compound & symmetry & case & functional & cell volume per atom [A^3/atom] \\
\hline
Fe3Co & R-3m & ε_[11-20] = +1%, uniaxial & PBE & 10.8 \\